DFT results

optB86b-vdW on r2SCAN geometries gives Cr on Ti's site in TiSi [Pnma] a Cr magnetic moment of 1.42 μ_B.